{"compound": "IrNiCa₂Sb₂", "space_group": "Ibam", "method": "DFT (r2SCAN)", "electronic DOS at the Fermi energy [per eV per atom]": 0.43}
{"compound": "AcPaNi2Si2", "space_group": "P-3m1", "method": "DFT (r2SCAN)", "electronic DOS at the Fermi energy [per eV per atom]": 0.31}
{"compound": "Zn₂Ti", "space_group": "Fd3̄m", "method": "DFT (r2SCAN)", "electronic DOS at the Fermi energy [per eV per atom]": 0.41}
{"compound": "Hf4Ga3Al", "space_group": "Pmm2", "method": "DFT (r2SCAN)", "electronic DOS at the Fermi energy [per eV per atom]": 0.48}
{"compound": "PdTaGe", "space_group": "Pnma", "method": "DFT (r2SCAN)", "electronic DOS at the Fermi energy [per eV per atom]": 0.50}
{"compound": "Fe₂AgSr₃O₈", "space_group": "Pmm2", "method": "r2SCAN+U", "electronic DOS at the Fermi energy [per eV per atom]": 0.11}
{"compound": "Mg2Ag9Al4", "space_group": "P-3m1", "method": "DFT (r2SCAN)", "electronic DOS at the Fermi energy [per eV per atom]": 0.24}
{"compound": "Pd₃Ni₃Ti₂", "space_group": "Pmmm", "method": "DFT (r2SCAN)", "electronic DOS at the Fermi energy [per eV per atom]": 0.25}
{"compound": "Ga₆Sc₂Ca", "space_group": "P6/mmm", "method": "DFT (r2SCAN)", "electronic DOS at the Fermi energy [per eV per atom]": 0.40}
{"compound": "AuAgRhY", "space_group": "Pmmm", "method": "DFT (r2SCAN)", "electronic DOS at the Fermi energy [per eV per atom]": 0.11}
{"compound": "Rh₂MgSc", "space_group": "P4/mmm", "method": "DFT (r2SCAN)", "electronic DOS at the Fermi energy [per eV per atom]": 0.35}
{"compound": "AlPtIrMn", "space_group": "I4̄m2", "method": "DFT (r2SCAN)", "electronic DOS at the Fermi energy [per eV per atom]": 0.20}
{"compound": "Mg3CuAu6", "space_group": "P21/m", "method": "DFT (r2SCAN)", "electronic DOS at the Fermi energy [per eV per atom]": 0.26}
{"compound": "ScIn2F6", "space_group": "P-1", "method": "DFT (r2SCAN)", "electronic DOS at the Fermi energy [per eV per atom]": 0.057}
{"compound": "In₅Pd₂Mg₅", "space_group": "C2/m", "method": "DFT (r2SCAN)", "electronic DOS at the Fermi energy [per eV per atom]": 0.36}
{"compound": "AuCo₂Ta₂", "space_group": "P4/mbm", "method": "DFT (r2SCAN)", "electronic DOS at the Fermi energy [per eV per atom]": 0.59}